First-principles data

When Zr₆FeSe₂ in P6̄2m, no. 189 is calculated with SCAN+rVV10, the formation energy is -0.74 eV per atom.
When Hf4AgHgN2 in P-6m2 (1 + 1 superlattice) is calculated with HSE12+SOC, the computed band gap is 0.00 eV.
As measured, SiC (F-43m) has a refractive index of 2.7 (3C, zincblende, 298 K). We ran G0W0+BSE on 3C-silicon carbide in F4̄3m, no. 216 and found that its refractive index at 589 nm with excitons is 2.662.
We ran MACE-MPA-0 (machine-learned potential) on In₂AsP in P4/mmm, no. 123 ((3,3) superlattice) and found that its bulk modulus is 71 GPa.